First-principles data

Pt4Pd5Au3 [Cm] by DFT (r2SCAN) (remark: doubtful) -> alloy formation enthalpy from the P-3m1 parent compounds PtPd2 and PtAu2 -28.03 meV atom⁻¹